crystal & space group & system & functional & remark & mean electron mass [electron masses] \\
\hline
Cs3CuGe4 & Pmmn, orthorhombic & - & DFT-PBEsol & - & 0.77 \\
NaRhS2 & R3m, rhombohedral & - & DFT-r2SCAN & - & 0.38 \\
beta-Ge3N4 & P63/m & +1% biaxial strain in the (11-20) plane & DFT-HSE06 & - & 0.27 \\
C6H6N4O2 & P-1 & -2% biaxial strain in the (100) plane & HISS & doubtful & 2.87 \\
Rb2TeCl4Br2 & I4/mmm & +1.6% uniaxial strain along [110], other dimensions held & DFT-PBEsol & - & 0.48 \\
C6H12N2S4 & P-1, triclinic & under 2 GPa & DFT (LDA) & doubtful: the gap is so narrow that the bands may be inverted & 0.48 \\
cubic ScPb2TaO6 & - & - & DFT-HSE06 & - & 0.28 \\
cristobalite-type germania & P41212, tetragonal & - & DFT-HSE06 & - & 0.44 \\